{"compound": "CoSbO4", "space_group": "Cmmm", "system": "121Sb Mössbauer spectrum", "method": "r2SCAN meta-GGA", "δIS (Sb, rel. to InSb) [mm/s]": 7.91, "Sb quadrupole coupling constant [mm/s]": 4.18, "Vzz(Sb) [×10²¹ V/m²]": -9.54, "quadrupole asymmetry parameter for antimony": 0.87}
{"compound": "Bi4B4O14", "space_group": "P-1, No. 2", "method": "r2SCAN meta-GGA", "hole effective mass along a direction 14° from [11−1] [m_e]": 1.8, "mh* (25° from a*) [m_e]": 4.7, "hole effective mass along a direction 10° from [011] [m_e]": 11}
{"compound": "Cs5BrCl4", "space_group": "I4/m", "method": "r2SCAN+rVV10", "incompressibility [GPa]": 16}
{"compound": "Al15Ni3Ge4", "space_group": "Im-3m, No. 229", "method": "r2SCAN meta-GGA", "interband contribution to ε2 at 0.5 eV": 39, "interband contribution to ε2 at 0.75 eV": 39, "interband contribution to ε2 at 1 eV": 40, "interband contribution to ε2 at 1.25 eV": 55, "interband contribution to ε2 at 1.5 eV": 52, "interband contribution to ε2 at 2 eV": 42}
{"compound": "InPd3P", "space_group": "P1, No. 1", "method": "r2SCAN meta-GGA", "closest Pd–P contact distance [Å]": 2.34, "closest Pd–In contact distance [Å]": 2.66}
{"compound": "MoNiP2", "space_group": "Pnma", "method": "r2SCAN meta-GGA", "average Bader charge of Mo [e]": 0.94, "average Bader charge of Ni [e]": 0.16, "average Bader charge of P [e]": -0.55}
{"compound": "Au4GeP10", "space_group": "R3m, No. 160", "method": "r2SCAN meta-GGA", "P 3p electron count per atom (filled states)": 3.5, "DOS-weighted average of E − EF over occupied P 3p states [eV]": -5.08}
{"compound": "Y5As4Te", "space_group": "C2/m, No. 12", "method": "r2SCAN+rVV10", "V/N [Å^3/atom]": 25}